First-principles data

[r2SCAN meta-GGA] Sr6AgIn5 (space group Cmmm): imaginary part of the interband dielectric function at 3 eV = 5.6, imaginary part of the interband dielectric function at 5 eV = 4.3